Relaxed structures from a DFT study of CoSi2 (Fm-3m); fluorite-type structure, in tension along [211]

They can include metastable forms, forms that only their symmetry keeps from distorting, and reference structures, such as a clean host or a free molecule. Many lattices were held, and may come from another functional.

The crystal (CoSi2), relaxed in r2SCAN with its tensile strain held at 1% and its other strains free:
{"group": "C2/m", "cell": {"a": 6.513, "b": 3.741, "c": 3.755, "beta": 124.65}, "sites": [["Co", "2a", 0, 0, 0], ["Si", "4i", 0.2494, 0, 0.7474]]}

The crystal (CoSi2), relaxed in r2SCAN with its tensile strain held at 2.5% and its other strains free:
{"group": "C2/m", "cell": {"a": 6.526, "b": 3.716, "c": 3.756, "beta": 123.8}, "sites": [["Co", "2a", 0, 0, 0], ["Si", "4i", 0.2483, 0, 0.7436]]}

The crystal (CoSi2), relaxed in r2SCAN with its tensile strain held at 5% and its other strains free:
{"group": "C2/m", "cell": {"a": 6.568, "b": 3.664, "c": 3.764, "beta": 122.49}, "sites": [["Co", "2a", 0, 0, 0], ["Si", "4i", 0.2452, 0, 0.7372]]}

The crystal (CoSi2), relaxed in r2SCAN with its tensile strain held at 7.5% and its other strains free:
{"group": "C2/m", "cell": {"a": 6.631, "b": 3.601, "c": 3.779, "beta": 121.36}, "sites": [["Co", "2a", 0, 0, 0], ["Si", "4i", 0.2409, 0, 0.7309]]}

The crystal (CoSi2), relaxed in r2SCAN with its tensile strain held at 10% and its other strains free:
{"group": "C2/m", "cell": {"a": 6.684, "b": 3.53, "c": 3.812, "beta": 120.4}, "sites": [["Co", "2a", 0, 0, 0], ["Si", "4i", 0.2355, 0, 0.7235]]}

The crystal (CoSi2), relaxed in r2SCAN with its tensile strain held at 12.5% and its other strains free:
{"group": "C2/m", "cell": {"a": 6.641, "b": 3.475, "c": 3.895, "beta": 119.66}, "sites": [["Co", "2a", 0, 0, 0], ["Si", "4i", 0.2293, 0, 0.7117]]}

The crystal (CoSi2), relaxed in r2SCAN with its tensile strain held at 15% and its other strains free:
{"group": "C2/m", "cell": {"a": 6.664, "b": 3.447, "c": 3.921, "beta": 118.53}, "sites": [["Co", "2a", 0, 0, 0], ["Si", "4i", 0.2275, 0, 0.7089]]}

The crystal (CoSi2), relaxed in r2SCAN with its tensile strain held at 11.25% and its other strains free:
{"group": "C2/m", "cell": {"a": 6.686, "b": 3.498, "c": 3.845, "beta": 120.02}, "sites": [["Co", "2a", 0, 0, 0], ["Si", "4i", 0.2322, 0, 0.7182]]}

The crystal (CoSi2), relaxed in r2SCAN with its tensile strain held at 13.75% and its other strains free:
{"group": "C2/m", "cell": {"a": 6.66, "b": 3.458, "c": 3.906, "beta": 119.1}, "sites": [["Co", "2a", 0, 0, 0], ["Si", "4i", 0.2281, 0, 0.71]]}

The crystal (CoSi2), relaxed in r2SCAN with its tensile strain held at 11.87% and its other strains free:
{"group": "C2/m", "cell": {"a": 6.669, "b": 3.487, "c": 3.866, "beta": 119.81}, "sites": [["Co", "2a", 0, 0, 0], ["Si", "4i", 0.2309, 0, 0.7153]]}

The crystal (CoSi2), relaxed in r2SCAN with its tensile strain held at 17.5% and its other strains free:
{"group": "C2/m", "cell": {"a": 6.678, "b": 3.417, "c": 3.953, "beta": 117.44}, "sites": [["Co", "2a", 0, 0, 0], ["Si", "4i", 0.2259, 0, 0.7065]]}

The crystal (CoSi2), relaxed in r2SCAN with its tensile strain held at 20% and its other strains free:
{"group": "C2/m", "cell": {"a": 6.705, "b": 3.394, "c": 3.98, "beta": 116.34}, "sites": [["Co", "2a", 0, 0, 0], ["Si", "4i", 0.2252, 0, 0.7063]]}

The crystal (CoSi2), relaxed in r2SCAN with its tensile strain held at 22.5% and its other strains free:
{"group": "C2/m", "cell": {"a": 6.758, "b": 3.364, "c": 3.995, "beta": 115.19}, "sites": [["Co", "2a", 0, 0, 0], ["Si", "4i", 0.2255, 0, 0.7079]]}

The crystal (CoSi2), relaxed in r2SCAN with its tensile strain held at 27.5% and its other strains free:
{"group": "C2/m", "cell": {"a": 7.05, "b": 3.249, "c": 3.938, "beta": 112.73}, "sites": [["Co", "2a", 0, 0, 0], ["Si", "4i", 0.233, 0, 0.7266]]}

The crystal (CoSi2), relaxed in r2SCAN with its tensile strain held at 26.25% and its other strains free:
{"group": "C2/m", "cell": {"a": 6.902, "b": 3.298, "c": 3.986, "beta": 113.41}, "sites": [["Co", "2a", 0, 0, 0], ["Si", "4i", 0.2296, 0, 0.7178]]}

The crystal (CoSi2), relaxed in r2SCAN with its tensile strain held at 25% and its other strains free:
{"group": "C2/m", "cell": {"a": 6.85, "b": 3.321, "c": 3.991, "beta": 114.0}, "sites": [["Co", "2a", 0, 0, 0], ["Si", "4i", 0.228, 0, 0.7141]]}

The crystal (CoSi2), relaxed in PBEsol with its tensile strain held at 1% and its other strains free:
{"group": "C2/m", "cell": {"a": 6.514, "b": 3.742, "c": 3.757, "beta": 124.66}, "sites": [["Co", "2a", 0, 0, 0], ["Si", "4i", 0.2494, 0, 0.7475]]}

The crystal (CoSi2), relaxed in PBEsol with its tensile strain held at 2.5% and its other strains free:
{"group": "C2/m", "cell": {"a": 6.526, "b": 3.716, "c": 3.759, "beta": 123.8}, "sites": [["Co", "2a", 0, 0, 0], ["Si", "4i", 0.2482, 0, 0.7436]]}

The crystal (CoSi2), relaxed in PBEsol with its tensile strain held at 5% and its other strains free:
{"group": "C2/m", "cell": {"a": 6.564, "b": 3.664, "c": 3.769, "beta": 122.52}, "sites": [["Co", "2a", 0, 0, 0], ["Si", "4i", 0.2451, 0, 0.7374]]}

The crystal (CoSi2), relaxed in PBEsol with its tensile strain held at 7.5% and its other strains free:
{"group": "C2/m", "cell": {"a": 6.625, "b": 3.597, "c": 3.788, "beta": 121.41}, "sites": [["Co", "2a", 0, 0, 0], ["Si", "4i", 0.2408, 0, 0.731]]}

The crystal (CoSi2), relaxed in PBEsol with its tensile strain held at 10% and its other strains free:
{"group": "C2/m", "cell": {"a": 6.675, "b": 3.522, "c": 3.827, "beta": 120.51}, "sites": [["Co", "2a", 0, 0, 0], ["Si", "4i", 0.2352, 0, 0.7238]]}

The crystal (CoSi2), relaxed in PBEsol with its tensile strain held at 12.5% and its other strains free:
{"group": "C2/m", "cell": {"a": 6.67, "b": 3.458, "c": 3.897, "beta": 119.76}, "sites": [["Co", "2a", 0, 0, 0], ["Si", "4i", 0.2295, 0, 0.7146]]}

The crystal (CoSi2), relaxed in PBEsol with its tensile strain held at 15% and its other strains free:
{"group": "C2/m", "cell": {"a": 6.69, "b": 3.424, "c": 3.925, "beta": 118.64}, "sites": [["Co", "2a", 0, 0, 0], ["Si", "4i", 0.2278, 0, 0.7124]]}

The crystal (CoSi2), relaxed in PBEsol with its tensile strain held at 17.5% and its other strains free:
{"group": "C2/m", "cell": {"a": 6.709, "b": 3.39, "c": 3.957, "beta": 117.57}, "sites": [["Co", "2a", 0, 0, 0], ["Si", "4i", 0.2264, 0, 0.7108]]}

The crystal (CoSi2), relaxed in PBEsol with its tensile strain held at 20% and its other strains free:
{"group": "C2/m", "cell": {"a": 6.735, "b": 3.361, "c": 3.985, "beta": 116.47}, "sites": [["Co", "2a", 0, 0, 0], ["Si", "4i", 0.2259, 0, 0.7109]]}

The crystal (CoSi2), relaxed in PBEsol with its tensile strain held at 22.5% and its other strains free:
{"group": "C2/m", "cell": {"a": 6.785, "b": 3.321, "c": 4.009, "beta": 115.44}, "sites": [["Co", "2a", 0, 0, 0], ["Si", "4i", 0.2255, 0, 0.7122]]}

The crystal (CoSi2), relaxed in PBEsol with its tensile strain held at 27.5% and its other strains free:
{"group": "C2/m", "cell": {"a": 7.063, "b": 3.155, "c": 3.999, "beta": 113.46}, "sites": [["Co", "2a", 0, 0, 0], ["Si", "4i", 0.2259, 0, 0.7214]]}

The crystal (CoSi2), relaxed in PBEsol with its tensile strain held at 26.25% and its other strains free:
{"group": "C2/m", "cell": {"a": 6.915, "b": 3.243, "c": 4.019, "beta": 113.82}, "sites": [["Co", "2a", 0, 0, 0], ["Si", "4i", 0.2267, 0, 0.7178]]}

The crystal (CoSi2), relaxed in PBEsol with its tensile strain held at 25% and its other strains free:
{"group": "C2/m", "cell": {"a": 6.862, "b": 3.271, "c": 4.019, "beta": 114.35}, "sites": [["Co", "2a", 0, 0, 0], ["Si", "4i", 0.2263, 0, 0.7157]]}

The crystal (CoSi2), relaxed in RPBE with its tensile strain held at 1% and its other strains free:
{"group": "C2/m", "cell": {"a": 6.603, "b": 3.792, "c": 3.806, "beta": 124.65}, "sites": [["Co", "2a", 0, 0, 0], ["Si", "4i", 0.2494, 0, 0.7474]]}

The crystal (CoSi2), relaxed in RPBE with its tensile strain held at 2.5% and its other strains free:
{"group": "C2/m", "cell": {"a": 6.619, "b": 3.765, "c": 3.806, "beta": 123.79}, "sites": [["Co", "2a", 0, 0, 0], ["Si", "4i", 0.2482, 0, 0.7435]]}

The crystal (CoSi2), relaxed in RPBE with its tensile strain held at 5% and its other strains free:
{"group": "C2/m", "cell": {"a": 6.667, "b": 3.71, "c": 3.812, "beta": 122.48}, "sites": [["Co", "2a", 0, 0, 0], ["Si", "4i", 0.2451, 0, 0.7371]]}

The crystal (CoSi2), relaxed in RPBE with its tensile strain held at 7.5% and its other strains free:
{"group": "C2/m", "cell": {"a": 6.725, "b": 3.642, "c": 3.833, "beta": 121.4}, "sites": [["Co", "2a", 0, 0, 0], ["Si", "4i", 0.2404, 0, 0.73]]}

The crystal (CoSi2), relaxed in RPBE with its tensile strain held at 10% and its other strains free:
{"group": "C2/m", "cell": {"a": 6.749, "b": 3.572, "c": 3.889, "beta": 120.57}, "sites": [["Co", "2a", 0, 0, 0], ["Si", "4i", 0.234, 0, 0.7203]]}

The crystal (CoSi2), relaxed in RPBE with its tensile strain held at 12.5% and its other strains free:
{"group": "C2/m", "cell": {"a": 6.701, "b": 3.528, "c": 3.962, "beta": 119.71}, "sites": [["Co", "2a", 0, 0, 0], ["Si", "4i", 0.2291, 0, 0.7102]]}

The crystal (CoSi2), relaxed in RPBE with its tensile strain held at 15% and its other strains free:
{"group": "C2/m", "cell": {"a": 6.728, "b": 3.494, "c": 3.989, "beta": 118.59}, "sites": [["Co", "2a", 0, 0, 0], ["Si", "4i", 0.2275, 0, 0.7081]]}

The crystal (CoSi2), relaxed in RPBE with its tensile strain held at 17.5% and its other strains free:
{"group": "C2/m", "cell": {"a": 6.75, "b": 3.465, "c": 4.018, "beta": 117.48}, "sites": [["Co", "2a", 0, 0, 0], ["Si", "4i", 0.2261, 0, 0.7064]]}

The crystal (CoSi2), relaxed in RPBE with its tensile strain held at 20% and its other strains free:
{"group": "C2/m", "cell": {"a": 6.776, "b": 3.439, "c": 4.044, "beta": 116.36}, "sites": [["Co", "2a", 0, 0, 0], ["Si", "4i", 0.2256, 0, 0.7062]]}

The crystal (CoSi2), relaxed in RPBE with its tensile strain held at 22.5% and its other strains free:
{"group": "C2/m", "cell": {"a": 6.837, "b": 3.402, "c": 4.061, "beta": 115.27}, "sites": [["Co", "2a", 0, 0, 0], ["Si", "4i", 0.2253, 0, 0.7077]]}

The crystal (CoSi2), relaxed in RPBE with its tensile strain held at 27.5% and its other strains free:
{"group": "C2/m", "cell": {"a": 7.163, "b": 3.257, "c": 4.006, "beta": 112.96}, "sites": [["Co", "2a", 0, 0, 0], ["Si", "4i", 0.2302, 0, 0.724]]}

The crystal (CoSi2), relaxed in RPBE with its tensile strain held at 26.25% and its other strains free:
{"group": "C2/m", "cell": {"a": 7.018, "b": 3.317, "c": 4.043, "beta": 113.51}, "sites": [["Co", "2a", 0, 0, 0], ["Si", "4i", 0.2282, 0, 0.717]]}

The crystal (CoSi2), relaxed in RPBE with its tensile strain held at 25% and its other strains free:
{"group": "C2/m", "cell": {"a": 6.951, "b": 3.347, "c": 4.051, "beta": 114.09}, "sites": [["Co", "2a", 0, 0, 0], ["Si", "4i", 0.2269, 0, 0.7133]]}

The crystal (CoSi2), relaxed in RPBE with its tensile strain held at 11.25% and its other strains free:
{"group": "C2/m", "cell": {"a": 6.712, "b": 3.548, "c": 3.935, "beta": 120.2}, "sites": [["Co", "2a", 0, 0, 0], ["Si", "4i", 0.2307, 0, 0.7134]]}
